Simulation summary

* ordered WGe$_{0.5}$Si$_{1.5}$ (P4/nmm, No. 129): hybrid DFT (HSE06) average DOS within approximately ±0.4 eV of the Fermi level 0.083 states/eV per atom
* AgSnSb (P3m1, No. 156): DFT (PBEsol) formation energy from the elements 0.1 eV/atom
* L12 MnNi3 (Pm-3m), -2% uniaxial strain along [110]: TPSS magnetic moment 1.3 μ_B/atom; vs observed: unstrained MnNi3 (Cu3Au type, Pm-3m): saturation moment per atom = 1.1 μB (0 K, ordered state)
* KCuGaBO$_4$ (I$\bar{4}$, No. 82): DFT (r2SCAN) (remark: doubtful) harmonic mean of the directional hole effective masses 8.304 mₑ
* Cu$_2$ZrS$_3$ (C2/m, No. 12): HISS CBM effective mass 0.95 mₑ
* ordered Zr$_3$In$_{0.5}$Al$_{0.5}$ (Pm$\bar{3}$, No. 200): DFT (r2SCAN) average DOS within approximately ±0.2 eV of the Fermi level 1.091 states/eV per atom
* ZnSc$_2$SnN$_4$ (I$\bar{4}$, No. 82): DFT (LDA) CBM effective mass 0.55 mₑ
* Ba$_2$Zn$_2$OSe$_2$F$_2$ (I4/mmm, No. 139): DFT (PBEsol) CBM effective mass 0.33 mₑ